At the HSE06-D3(BJ) on r²SCAN+rVV10 geometries level, one H2 molecule on free-standing graphene with a six-atom hole (one ring) whose 6 rim atoms each carry one H (remark: r2SCAN+rVV10 missed its lab check on the few such cases measured; partly strain, at r2SCAN+rVV10's lattice constant) shows an energy relative to the free gas (at the transition state for passing through) of 0.55 eV and a barrier to pass through the sheet from its physisorption well of 0.63 eV. At the r²SCAN+rVV10 level, one H2O molecule on free-standing monolayer h-BN with a four-atom hole (one N and its three neighbours) whose 6 rim atoms are replaced by O (remark: r2SCAN+rVV10 missed its lab check on the few such cases measured) shows an energy relative to the free gas (at the transition state for passing through) of 0.33 eV, an adsorption energy (in its physisorption well, negative if bound) of -0.460 eV and a barrier to pass through the sheet from its physisorption well of 0.79 eV.